Simulation summary

Formula, System, Functional, Shortest V–F bond length (central atom to ligand) [Å], Longest center-to-ligand V–F distance [Å], Minimum F-V-F angle [deg], max. bond angle F-V-F [deg]
gaseous VF5⁺, "doublet, cation of: vanadium pentafluoride", ωB97X-D3(BJ), 1.646, 2.819, 71, 179